First-principles data

| Formula | Space group | Functional | Theoretical minimum vertical band gap [eV] |
|---|---|---|---|
| C8H6CrO4 | P-1 | HSE06 | 4.146 |